Simulation summary

Q: What does r2SCAN give for Mg3Pt2Zr(110) surface (space group No. 26) (slab thickness = 11.2 Å)?
A: The DOS near E_F (about ±0.2 eV) is 0.558 states/eV per atom.

Task: estimate the N12 result for AgSn (space group No. 87).
Answer: DOS near E_F (about ±0.2 eV) 0.374 states/eV per atom

Q: What does HSE06 give for NZr3 (space group No. 167)?
A: The DOS near E_F (about ±0.2 eV) is 0.602 states/eV per atom.

Q: What does HSE06 give for CGe3 (space group No. 166)?
A: The DOS near E_F (about ±0.2 eV) is 0.059 states/eV per atom.

Task: estimate the PBEsol result for HfNbTa(100) surface (space group No. 107) (slab thickness = 5.0 Å) (remark: doubtful).
Answer: DOS near E_F (about ±0.2 eV) 1.038 states/eV per atom

Q: What does r2SCAN+rVV10 give for MgNiRh2(100) surface (space group No. 119) (slab thickness = 5.6 Å) (remark: doubtful)?
A: The DOS near E_F (about ±0.2 eV) is 1.286 states/eV per atom.

Task: estimate the r2SCAN result for Co5Pd(110) surface (space group No. 123) (slab thickness = 3.6 Å).
Answer: DOS near E_F (about ±0.2 eV) 0.868 states/eV per atom, spin polarization ratio near the Fermi energy -71.68 % and largest single-site spin moment (m_max) 2.023 μ_B

Q: What does HSE06 give for MgNbPt2 (space group No. 123)?
A: The DOS near E_F (about ±0.2 eV) is 0.287 states/eV per atom.

Q: What does PBEsol give for Au8Sn(100) surface (space group No. 139) (slab thickness = 8.8 Å)?
A: The DOS near E_F (about ±0.2 eV) is 0.309 states/eV per atom.

Task: estimate the r2SCAN result for Hf2TaGe2 (space group P4/mbm).
Answer: DOS near E_F (about ±0.2 eV) 0.353 states/eV per atom

Q: What does HSE06 give for the (110) surface of FeCoNi4 (space group Pmm2) (8.0 Å film)?
A: The DOS near E_F (about ±0.2 eV) is 0.276 states/eV per atom, the spin polarization ratio near the Fermi energy is -7.53 % and the largest single-site spin moment (m_max) is 3.318 μ_B.

Q: What does PBEsol give for the (110) surface of YbPb (space group P4/mmm) (12.5 Å film) (remark: doubtful)?
A: The DOS near E_F (about ±0.2 eV) is 2.124 states/eV per atom.

Task: estimate the MS0 result for CoGeZr (space group No. 129).
Answer: DOS near E_F (about ±0.2 eV) 0.698 states/eV per atom

Task: estimate the r2SCAN+rVV10 result for AgIn4Rh5(101) surface (space group No. 123) (slab thickness = 9.4 Å).
Answer: DOS near E_F (about ±0.2 eV) 0.559 states/eV per atom

Task: estimate the HSE06 result for the (010) surface of Ti3V2C5 (space group C2/m) (6.3 Å film).
Answer: DOS near E_F (about ±0.2 eV) 0.225 states/eV per atom

Q: What does AM05 give for InRuSc2(110) surface (space group No. 123) (slab thickness = 6.9 Å)?
A: The DOS near E_F (about ±0.2 eV) is 0.916 states/eV per atom.